First-principles data

Cl-covered monoclinic HfO₂(1̄11) with 2.3 terminal (on-top) and 6.9 bridging Cl per nm², one impact of a neutral 50 eV Ar atom, incident along the normal, on a line that passes 0.48 Å from Cl 1.1 Å above the top and 1.72 Å from Hf 0.6 Å below the top, slab at 0 K, at the moment of the greatest force on the projectile by r2SCAN molecular dynamics (remark: one trajectory, not a mean) -> total force on the impinging particle 59.3 eV/Å, nearest-neighbour projectile–Cl separation dNN 1.41 angstrom, projectile depth coordinate measured from the host's highest atom (positive into the solid) -2.20 angstrom, projectile KE 20.17 eV
bare non-crystalline Al₂O₃, one impact of a neutral 50 eV Ar atom, incident along the normal, on a line that passes 0.83 Å from O 1.5 Å below the top and 1.21 Å from Al 1.9 Å below the top, slab at 0 K, at the moment of the greatest force on the projectile by r2SCAN molecular dynamics (remark: one trajectory, not a mean; a learned potential made the glass) -> total force on the impinging particle 34.4 eV/Å, nearest-neighbour projectile–O separation dNN 1.55 angstrom, projectile depth coordinate measured from the host's highest atom (positive into the solid) 0.60 angstrom, projectile KE 27.26 eV
bare TiN(100), one impact of a neutral 50 eV Ar atom, incident at 55° from the normal, on a line that passes 1.00 Å from N at the top and 0.68 Å from Ti 0.2 Å below the top, slab at 0 K, at the moment of the greatest force on the projectile by r2SCAN molecular dynamics (remark: one trajectory, not a mean) -> total force on the impinging particle 36.2 eV/Å, nearest-neighbour projectile–Ti separation dNN 1.64 angstrom, projectile depth coordinate measured from the host's highest atom (positive into the solid) -1.03 angstrom, projectile KE 23.01 eV
clean Ru(0001), one impact of a neutral 35 eV Ar atom, incident along the normal, aimed at a point 0.1 Å from the highest Ru atom, on a line that passes 0.10 Å from Ru at the top and 1.48 Å from Ru 2.0 Å below the top, slab at 0 K, at the moment of the greatest force on the projectile by r2SCAN molecular dynamics (remark: one trajectory, not a mean) -> total force on the impinging particle 99.2 eV/Å, nearest-neighbour projectile–Ru separation dNN 1.40 angstrom, projectile depth coordinate measured from the host's highest atom (positive into the solid) -1.29 angstrom, projectile KE 1.35 eV
amorphous SiO2 with 4.1 Si-CH3 per nm², one impact of a neutral 15 eV Ar atom, incident along the normal, on a line that passes 0.98 Å from H 1.2 Å above the top and 1.54 Å from H 1.4 Å above the top, slab at 0 K, at the moment of the greatest force on the projectile by r2SCAN molecular dynamics (remark: one trajectory, not a mean; a learned potential made the glass) -> total force on the impinging particle 7.4 eV/Å, nearest-neighbour projectile–H separation dNN 1.98 angstrom, projectile depth coordinate measured from the host's highest atom (positive into the solid) -1.69 angstrom